crystal	symmetry	theory	remark	calculated smallest direct gap [eV]
AlBNAs	P-6m2, hexagonal	r²SCAN0	doubtful: the k-mesh, or the interpolation on it, may be too coarse	1.832